silicon-rich hydrogenated amorphous silicon nitride (SiN:H) with 13% H (modelled as Si52N56H16), reaction Si-Si + HCl → Si-Cl + H-Si of one molecule with one Si-Si bond, at one 2.44 Å bond picked as typical, with the attacked Si bonded to 3 N and 1 Si, and the leaving Si to 3 N and 1 Si at angles of 90°, 114° and 119° to the bond, with the molecule beside it, before it reacts by r2SCAN+rVV10 (remark: the glass is a bond-switching model) → Si–Si distance between the attacked center and the leaving atom 2.59 angstrom, separation between the Si under attack and the incoming molecule's Cl 2.80 angstrom, distance between the attacking molecule's chlorine and the transferring hydrogen 1.31 angstrom, Si(leaving)–H(transferred) distance 2.54 angstrom